Calculated properties

Compound  Space group  Functional  Result
ZnHg3SSeTe2  Cm  DFT (r2SCAN)  average nearest-neighbor distance around Hg (CN = 4) 2.742 angstrom; average nearest-neighbor distance around Zn (CN = 4) 2.527 angstrom
Ca4Zn3HgAs4  P1  DFT (r2SCAN)  average nearest-neighbor distance around Hg (CN = 4) 2.781 angstrom